Computed values

## single layer of MoS2, modified by S→F substitution at 8.6 per nm², recoil ejection of MoF from the surface, kick along the outward normal to the group MoF as a whole with ligands that it shared with its neighbours, which has 3 Mo-S, 2 Mo-F and 2 F-Mo bonds to the surface and whose Mo lies 1.90 Å below the highest atom, 1.40 nm² cell at 0 K
DFT (r2SCAN) results
average Mo-S bond length to the surface before the kick: 2.40 angstrom
average Mo-F bond length to the surface before the kick: 2.23 angstrom
average F-Mo bond length to the surface before the kick: 2.23 angstrom
length of the group's internal Mo-F bond before the kick: 2.18 angstrom
summed Bader atomic charges of the moiety before the momentum kick: 0.65 e
net atomic charge from Bader analysis of the Mo atom about to be kicked: 1.32 e